Computed values

ZrSSe(S-Zr-Se)/PtSe<sub>2</sub>, halfway between AbC AcB and AbC BaC, ZrSSe on top and its atoms listed from the bottom, sites lettered from the bottom, anions in capitals, strained to a common lattice; r²SCAN+rVV10 (remark: not checked against measurements); relative energy ΔE (reference: AbC AcB stacking): 5.96 meV per unit cell; interlayer distance between facing atomic planes: 3.192 angstrom; electrostatic potential step Δφ across the slab (vacuum above minus below): -39.8 mV
a bilayer of SnSSe (S-Sn-Se from the bottom) on SnSe2 midway between AbC AcB and AbC BaC stacking, sites lettered from the bottom, anions in capitals, strained to a common lattice; DFT-LDA (remark: not checked against measurements); relative energy ΔE (reference: AbC AcB stacking): 23.94 meV per unit cell; interlayer distance between facing atomic planes: 2.885 angstrom; electrostatic potential step Δφ across the slab (vacuum above minus below): 184.6 mV
ZrSSe (Se-Zr-S from the top) on HfSe<sub>2</sub> in the AbC CbA stacking, sites lettered from the bottom, anions in capitals, strained to a common lattice; HSE06-D3(BJ) on r²SCAN+rVV10 geometries (remark: not checked against measurements; sensitive to the layer spacing, which this method didn't relax); relative energy ΔE (reference: AbC AcB stacking): 106.22 meV per unit cell
antiparallel bilayer of MgBr2 on HfSe2 with its upper layer shifted 5/6 of the cell's long diagonal from AbC CbA stacking, sites lettered from the bottom, anions in capitals, strained to a common lattice, AbC AcB is at 1/3; r²SCAN+rVV10 (remark: not checked against measurements); relative energy ΔE (reference: AbC AcB stacking): 39.28 meV per unit cell; interlayer distance between facing atomic planes: 3.607 angstrom; electrostatic potential step Δφ across the slab (vacuum above minus below): 85.6 mV